Computed values

AgMn2S4 [P2/m] by DFT-r2SCAN => electronic density of states at the Fermi level N(EF) 0.29 per eV per atom
AsPd5Zn [P4/mmm] by DFT-r2SCAN => electronic density of states at the Fermi level N(EF) 0.31 per eV per atom
B2V2Zr [I4/mmm] by DFT-r2SCAN => electronic density of states at the Fermi level N(EF) 0.42 per eV per atom
NbPd7Pt4 [P-1] by DFT-r2SCAN => electronic density of states at the Fermi level N(EF) 0.96 per eV per atom
Al4Ca2IrPd [Amm2] by DFT-r2SCAN => electronic density of states at the Fermi level N(EF) 0.43 per eV per atom
CNbTa [C2/m] by DFT-r2SCAN => electronic density of states at the Fermi level N(EF) 0.23 per eV per atom
Al13La16 [P-62m] by DFT-r2SCAN => electronic density of states at the Fermi level N(EF) 0.71 per eV per atom
IrO7Sr3Ti [I4mm] by DFT-r2SCAN => electronic density of states at the Fermi level N(EF) 0.16 per eV per atom
AsMnNi [Pnma] by DFT-r2SCAN => electronic density of states at the Fermi level N(EF) 0.24 per eV per atom
CaGaPtSr [Amm2] by DFT-r2SCAN => electronic density of states at the Fermi level N(EF) 0.56 per eV per atom
Cr3Si3V2 [Ibam] by DFT-r2SCAN => electronic density of states at the Fermi level N(EF) 0.58 per eV per atom
C3In3Mo4Zr2 [C2/c] by DFT-r2SCAN => electronic density of states at the Fermi level N(EF) 0.50 per eV per atom
AuCu4Tb [F-43m] by DFT-r2SCAN => electronic density of states at the Fermi level N(EF) 0.51 per eV per atom
Ca2LaPtSr [P4/mmm] by DFT-r2SCAN => electronic density of states at the Fermi level N(EF) 0.56 per eV per atom
CuIrRu [P4/nmm] by DFT-r2SCAN => electronic density of states at the Fermi level N(EF) 0.74 per eV per atom
Bi3In5 [I4/mcm] by r²SCAN+rVV10 => electronic density of states at the Fermi level N(EF) 0.49 per eV per atom
BiCaZn [C2/m] by r²SCAN+rVV10 => electronic density of states at the Fermi level N(EF) 0.025 per eV per atom
Ga4Pt3Y2Zn [P-4m2] by DFT-r2SCAN => electronic density of states at the Fermi level N(EF) 0.53 per eV per atom
GaZr3 [Pm-3m] by DFT-r2SCAN => electronic density of states at the Fermi level N(EF) 0.64 per eV per atom
I3RuY3 [P2_1/m] by r²SCAN+rVV10 => electronic density of states at the Fermi level N(EF) 0.28 per eV per atom
YbCoGe2 [Cmcm] by DFT-r2SCAN => electronic density of states at the Fermi level N(EF) 0.86 per eV per atom
Sc7Sn3 [Immm] by DFT-r2SCAN => electronic density of states at the Fermi level N(EF) 0.67 per eV per atom
HfRhSn [P-62m] by DFT-r2SCAN => electronic density of states at the Fermi level N(EF) 0.25 per eV per atom
AuBa2GaTe5 [Cmc2_1] by r²SCAN+rVV10 => electronic density of states at the Fermi level N(EF) 0.14 per eV per atom